ZrTaIr2 (No. 38)
functional: r2SCAN meta-GGA
quadrupole coupling size (Ta): 283 MHz
highest NQR line (Ta): 60.7 MHz

KNaCmTaO5 (No. 129)
functional: r2SCAN meta-GGA
field gradient Vzz (K): 1.91 ×10²¹ V/m²
field gradient's asymmetry (K): 0.00
quadrupole coupling size (K): 2.79 MHz
highest NQR line (K): 1.39 MHz
field gradient Vzz (Na): 0.72 ×10²¹ V/m²
field gradient's asymmetry (Na): 0.00